DFT results

formula & symmetry & case & theory & remark & result \\
\hline
InSb & - & (110) film, about 12 Å thick, with P for the outermost Sb & DFT-PBEsol & - & average nearest-neighbour interatomic distance 2.680 Å; vertical height h between the lowest and highest atoms 9.002 Å; nearest-neighbour distance from a substitution site to the rest of the slab 2.552 Å \\
O1-CoO$_{2}$ & P$\bar{3}$m1 & two-dimensional structure, 2-layer-thick film & LDA+U & - & maximum site-projected spin moment 1.060 μB \\
AlFe$_{3}$ & Fm$\bar{3}$m & neutral vacant iron site ($\mathrm{Va_{Fe}}$) (next to 8 Fe), 32-atom cell, Al-rich growth conditions & DFT-PBE & - & formation enthalpy 1.63 eV \\
FeInNi$_{6}$ & P4/mmm & - & DFT-PBEsol & - & density of states within about 0.4 eV of the Fermi energy 0.839 states/eV per atom; DOS spin polarization near E$_{F}$ -34.26 %; maximum site-projected spin moment 2.764 μB \\
MoS$_{3}$Se$_{2}$TeW$_{2}$ & - & two-dimensional structure & PET-MAD-S 1.6+D3(BJ) (machine-learned potential) & - & ΔH$_{f}$ -0.67 eV atom⁻¹ \\
As$_{5}$GaIn$_{4}$ & Cm & neutral vacant arsenic site ($\mathrm{Va_{As}}$) (site 4 of 5), 30-atom host supercell & DFT (r2SCAN) & - & calculated highest occupied to lowest unoccupied eigenvalue gap 0.000 eV \\
N$_{3}$Ti$_{2}$Zr(110) surface & I4/mmm & slab thickness = 4.4 Å & DFT (r2SCAN) & doubtful: it includes the strain energy of another functional's geometry & surface energy σ 1.44 J m⁻² \\
SSb$_{6}$Te$_{8}$ & C2/m & two-dimensional structure, 1 layer thick & PBE+D3(BJ) & - & CBM depth below vacuum 4.26 eV \\
As$_{6}$Ga$_{5}$In(010) surface & Cm & slab thickness = 12.4 Å & DFT-PBE & - & surface energy σ 0.55 J m⁻² \\
GeNiPtSi & - & (010)-oriented film, about 12 Å thick, with ruthenium in place of the outermost platinum & DFT-PBE & - & electron work function 4.41 eV \\
MoO$_{8}$V$_{2}$ & - & substitutional hafnium impurity at the vanadium site ($\mathrm{Hf_{V}}$) (site 2 of 2) in a sheet, 1-in-6 replacement & DFT-PBE & - & unit-cell edge length a 3.710 Å; b-axis lattice constant 18.48 Å; vertical height h between the lowest and highest atoms 5.193 Å; mean distance between the dopant and its 5 nearest neighbours 2.033 Å; ΔA$_{atom}$/A$_{atom}$ 1.094 % \\
HfN$_{5}$Zr$_{4}$(001) surface & I4/m & slab thickness = 4.5 Å & vdW-DF-C09 & doubtful & density of states within about 0.2 eV of the Fermi energy 0.517 states/eV per atom \\
MoW(100) surface & Cmmm & slab thickness = 9.5 Å & DFT-PBE & - & electron work function 4.01 eV \\
Al$_{5}$Co$_{2}$Ni$_{3}$ & Cmmm & neutral aluminum antisite on the nickel site ($\mathrm{Al_{Ni}}$) (site 1 of 2), 40-atom supercell, referenced to the pure elements & MACE-MPA-0 (machine-learned potential) & - & formation enthalpy 1.73 eV \\
In2Ga4ScAlO12 & P1 & - & DFT-PBE & doubtful & hole conductivity effective mass (directional harmonic mean) 0.817 m_0 \\
GeScSiV(010) surface & Pmc2$_{1}$ & slab thickness = 10.1 Å & PET-OMAD-S (machine-learned potential) & - & surface energy σ 1.90 J m⁻² \\
BGeLiO$_{4}$(100) surface & I$\bar{4}$ & slab thickness = 9.0 Å & DFT-PBEsol & - & average nearest-neighbour interatomic distance 1.568 Å; extent of the slab's atomic coordinates along the surface normal 8.164 Å; shortest interatomic distance 1.441 Å \\
NbSSe & P$\bar{3}$m1 & substitutional arsenic impurity at the selenium site ($\mathrm{As_{Se}}$), 1-in-8 replacement & optB86b-vdW & - & density of states within about 0.4 eV of the Fermi energy 0.728 states/eV per atom \\
STeTi & - & neutral vacant titanium site ($\mathrm{Va_{Ti}}$) in a sheet, biaxial strain ε$_{∥}$ = +3%, cell size 36 atoms & DFT-PBEsol & doubtful & CBM depth below vacuum 5.25 eV \\
IOY & P4/nmm & two-dimensional structure, 2-layer-thick film & HSE06@PBE & - & calculated band-gap energy 4.63 eV \\
orthorhombic NiSi(001) surface & Pnma & slab thickness = 8.3 Å & DFT-PBE & doubtful: it includes the strain energy of another functional's geometry & surface energy σ 1.93 J m⁻² \\
Al$_{3}$Co$_{2}$FeNi$_{2}$ & I4mm & - & revPBE & doubtful: it includes the strain energy of another functional's geometry & E$_{mix}$ (ref. Fe$_{2}$CoNi and Al$_{2}$CoNi, both P4/mmm) -23.22 meV atom⁻¹ \\
Pd & Fm-3m & (110) surface, 11.0 Å film & DFT-PBEsol & - & density of states within about 0.2 eV of the Fermi energy 2.204 states/eV per atom \\
Cu(311) surface & - & slab thickness = 12.8 Å & DFT-PBE & - & density of states within about 0.2 eV of the Fermi energy 0.275 states/eV per atom \\
AlAs$_{2}$Sc(11$\bar{2}$0) surface & R$\bar{3}$m & slab thickness = 5.7 Å & DFT-PBE & - & density of states within about 0.2 eV of the Fermi energy 0.500 states/eV per atom \\
AgAu & P4/mmm & (101) surface, 9.4 Å film & DFT-PBEsol & - & average nearest-neighbour interatomic distance 2.854 Å; extent of the slab's atomic coordinates along the surface normal 7.071 Å; shortest interatomic distance 2.854 Å \\
HfN$_{2}$Ti & C2 & - & DFT-PBEsol & - & unit-cell edge length a 5.356 Å; b-axis lattice constant 9.277 Å; c-axis length 5.351 Å; β (conventional cell) 109.4 degrees \\
AlB$_{2}$InP$_{4}$ & Amm2 & - & PET-MAD-S 1.6 (machine-learned potential) & - & K$_{0}$ 104 GPa \\
AsNb(100) surface & I4$_{1}$md & slab thickness = 6.9 Å & DFT-PBEsol & - & average nearest-neighbour interatomic distance 2.541 Å; extent of the slab's atomic coordinates along the surface normal 5.566 Å; shortest interatomic distance 2.465 Å \\
BaO$_{3}$Re & P6$_{3}$/mmc & - & DFT-PBE & - & density of states within about 0.4 eV of the Fermi energy 0.480 states/eV per atom \\
Zn4S3Se & P3m1 & (11-20) surface, 5.7 Å film & DFT-PBEsol & - & calculated band-gap energy 2.66 eV \\
Bi$_{2}$S$_{3}$ & - & substitutional antimony impurity at the sulfur site ($\mathrm{Sb_{S}}$) (3-fold site) in a sheet, 1-in-18 replacement & DFT (r2SCAN) & - & unit-cell edge length a 4.025 Å; b-axis lattice constant 10.61 Å; vertical height h between the lowest and highest atoms 5.436 Å; mean distance between the dopant and its 3 nearest neighbours 3.109 Å; ΔA$_{atom}$/A$_{atom}$ 13.89 % \\